First-principles data

MnCr2SiSe6 (R3, rhombohedral), +2% biaxial strain parallel to (0001), zero out-of-plane strain; PBEsol; density of states N(E) averaged over approximately EF ± 0.2 eV 0.407 states/eV per atom; spin polarization near EF 49.66 %; highest spin moment of any atom 3.625 μ_B; E_strain 8.557 meV/atom; mean in-plane stress σ∥ (positive = tensile) 3.382 GPa
TiSn3S7Se (R3m, rhombohedral), uniaxially strained by -1% along [0001]; B1WC; theoretical Eg 1.3 eV
ZnPtF6 (R-3, rhombohedral); HSE06; formation energy -1.9 eV atom⁻¹
In2MnZnF6 (Fm-3m); PBEsol; Debye temperature derived from elastic moduli 294.4 K
Cs2KSnOF5 (I4mm, tetragonal), -2.4% strain along [110], no Poisson relaxation; HSE12; theoretical Eg 5.3 eV
ScSe3 (Cmcm, orthorhombic), uniaxially strained by -2.4% along [010]; rev-vdW-DF2; volume 21 Å3/atom
AgAu3O4 (P-1, triclinic), ordered P-1 structure with 57% unlike-atom pairs; SOGGA; density of states N(E) averaged over approximately EF ± 0.4 eV 0.374 states/eV per atom
TiNbAlC (P-3m1, trigonal); LDA; volume 14 Å3/atom
B2AsN (R3m, rhombohedral); BEEF-vdW; volume 10 Å3/atom
InAs (P-6m2); WC (remark: doubtful); average Fermi velocity 9.346 10⁵ m/s
FeAg8 (I4/mmm); r2SCAN; formation energy 0.2 eV atom⁻¹
MoNi3Si5 (P3m1, trigonal); RPA@r2SCAN; formation energy -0.2 eV atom⁻¹
Nb6NiAg (Pm-3, cubic); r2SCAN+rVV10; volume 17 Å3/atom
Ni2Cu4Al9 (P-3m1); EAM (force field); C44 17.17 GPa; Poisson's ratio (Voigt–Reuss–Hill average) 0.450; vL (polycrystal) 4.842 km s⁻¹; transverse sound velocity vt of the polycrystalline aggregate 1.466 km s⁻¹; Debye temperature derived from elastic moduli 197.8 K
CrPt4PdP (P4/mmm, tetragonal); r2SCAN; volume 15 Å3/atom
K2CP2 (C2/m, monoclinic); PBEsol (remark: doubtful); average electron effective mass 1.21 m_e
Au4Ag2Cd3 (C2/m); PET-OMAD-S (machine-learned potential); lowest optical phonon frequency at Γ (imaginary shown as negative) 24.75 cm⁻¹
TiSHCl (R3m, rhombohedral), cell parameters taken from ZrSHCl; HSE06+D3(BJ); theoretical smallest valence-to-conduction band gap at the same k-point 1.883 eV
CaSeO3 (calcium selenite) (P21/c, monoclinic); MACE-MPA-0 (machine-learned potential); volume 15 Å3/atom
InGa5P2Sb4 (P3m1, trigonal); r2SCAN; unit cell dimension a 4.212 Å; c lattice constant 20.99 Å; theoretical density 5.211 g/cc; mean distance to the closest neighbouring atom 2.540 Å; shortest center-to-vertex distance in the In coordination polyhedron 2.730 Å; longest In bond length in the first coordination shell 2.807 Å
VCo2Pb (Fm-3m, cubic); HSE12s; magnetic moment 1.7 μ_B/atom
Na2CdSTe (P3m1, trigonal); LDA (remark: doubtful: it includes the strain energy of another functional's geometry); formation energy -0.9 eV atom⁻¹
RuPd4IrSi3 (Amm2); PBEsol; theoretical Eg 0.0 eV
Li3BiO4 (I-42m, tetragonal); HSE06; theoretical Eg 3.1 eV